GGA-PBEsol gives Mo3Ir2Cu3 [Amm2] a lowest optical-branch frequency at the BZ center (negative for an imaginary mode) of 78.87 cm^-1.